We ran LAK on r2SCAN geometries on an H that isn't a hydroxyl's at interstitial H (charge 0; with a neutral H atom or a hole on O) in low-density amorphous InGaZnO₄ (5.24 g/cm³) (remark: a learned potential made the glass; such forms are almost never the stable ones; some sites ionize in HSE06) and found that its site-averaged isotropic hyperfine constant of ¹H (7 sites) is 942 MHz, its A_iso(¹H) (min. of 7 sites) is 695 MHz, its highest isotropic hyperfine constant a_iso of ¹H across 7 sites is 1220 MHz and its 1σ scatter of the ¹H Fermi contact coupling over 7 sites is 201 MHz.

We ran B3LYP-D4/C-PCM with no outer waters on aqueous [Ru(C3H4N2)(OH)(H2O)4]²⁺ (octahedral, doublet, ligand bound by 1 ring N, protonated at ring N; ligand, in any protonation state: imidazole) and found that its highest harmonic vibrational frequency is 3803 cm^-1.

When the gas-phase reaction SiH(NMe2)3 → Si(NMe2)3 + H is calculated with ωB97M(2)//PBE0-D3(BJ), the enthalpy of bond dissociation at 298 K is 397.8 kJ mol⁻¹.

We ran r2SCAN+rVV10 on the reaction [CH2O]* + Mo(NtBu)2(NMe2)2 → NMe2* + [CH2O]Mo(NtBu)2(NMe2)* (Mo(NtBu)2(NMe2)2 = bis(tert-butylimido)bis(dimethylamido)molybdenum) at a full inhibitor layer of trimethoxy(propyl)silane (bound by Si(nPr)(OMe)3 → SiC5H13O2* + CH2O* + ½ H2; 2.0 per nm²) on clean (110) surface of tungsten (1.48 nm² supercell) (remark: an unconfirmed saddle) and found that its TS bond length of the reacting Mo–O pair is 2.17 angstrom, its TS bond length of the reacting Mo–N pair is 3.07 angstrom and its TS bond length of the reacting N–W pair is 2.13 angstrom.

We ran scalar-relativistic r2SCAN on an isolated system of one neutral hydrogen atom and one neutral rubidium atom (minimum-energy electronic state among those found) and found that its energy spacing of the two most stable electronic configurations identified at an interatomic distance of 1 Å is 0.01 eV, its energy spacing of the two most stable electronic configurations identified at an interatomic distance of 1.1 Å is 0.38 eV and its energy spacing of the two most stable electronic configurations identified at an interatomic distance of 1.2 Å is 0.81 eV.

When the gas-phase dissociative ionization e⁻ + Sc(OH) → Sc + OH⁺ + 2 e⁻ is calculated with B2GP-PLYP-D3(BJ)//ωB97X-D3(BJ) (remark: not checked against measurements), the 0 K thermochemical threshold energy is 17.83 eV.

We ran B2GP-PLYP-D3(BJ)//ωB97X-D3(BJ) on the gas-phase ion-pair process e⁻ + CuF(OH) → CuF⁺ + OH⁻ + e⁻ (remark: not checked against measurements) and found that its 0 K thermochemical threshold energy is 11.42 eV.

When the reaction OH* + aniline → NHPh* + H2O on a-SiO₂ with an OH site density of 4.1 sites/nm² (10 Pa gas pressure, 1.45 nm² cell) is calculated with transition-state theory on HSE06-D3(BJ)//r2SCAN+rVV10 (remark: r2SCAN+rVV10 missed its lab check on sticking probabilities; one patch of a glass that a learned potential made; the slab has a lower form), the common logarithm of the net per-site reaction rate in s⁻¹ at 150 °C, competition from other reactions ignored is -9.7, the common logarithm of the net per-site reaction rate in s⁻¹ at 250 °C, competition from other reactions ignored is -8.0, the common logarithm of the net per-site reaction rate in s⁻¹ at 350 °C, competition from other reactions ignored is -6.9 and the common logarithm of the net per-site reaction rate in s⁻¹ at 450 °C, competition from other reactions ignored is -6.1.